Calculated properties

Crystal, System, Theory, Remark, "Electron affinity (EA) based on the bulk conduction band edge, averaged over the top and bottom surfaces [eV]"
free-standing (110) slab of polar orthorhombic (Pca21) Hf0.5Zr0.5O2 with 8 cation layers, "c-axis polarization, alternating hafnium and zirconium planes, HF uptake of 1 per 37 Å² per side", r²SCAN+rVV10, not checked against measurements; sensitive to the arrangement of H; the k-mesh can miss a band edge, 3.01